Computed values

Compound; Case; Functional; Result
gaseous PbBr3⁻; singlet, anion of: lead tribromide; ωB97X-D3(BJ); "Pb(center)–Br(ligand) distance 2.682 angstrom; narrowest Br–Pb–Br angle 98 deg; largest ∠Br–Pb–Br 99 deg"
gaseous PbBr⁺; singlet, cation of: lead monobromide; ωB97X-D3(BJ); internuclear separation R(Pb–Br) 2.461 angstrom